Calculated properties

| compound | case | functional | remark | mean ICOHP of the intact back bonds to Au before the modification (surface Au bonded to 1 Br of the added atoms) [eV] | mean ICOHP of the intact back bonds to Au after the modification (surface Au bonded to 1 Br of the added atoms) [eV] |
|---|---|---|---|---|---|
| gold (100) surface, bare before adsorption, with 17.8 × 10¹⁴ Br atoms/cm² adsorbed | 1.34 nm² supercell | r²SCAN+rVV10 | a rebuilt layer, which a real surface needn't reach; from a provisional projection | -0.67 | -0.77 |